First-principles data

We ran LAK on a freestanding sheet of InSe in No. 160 (2-layer-thick film) and found that its ionization energy is 6.0 eV.
We ran PBE on the (010) surface of As2GaIn2Sb in No. 44 (19.6 Å thick film) and found that its ionization energy is 4.5 eV.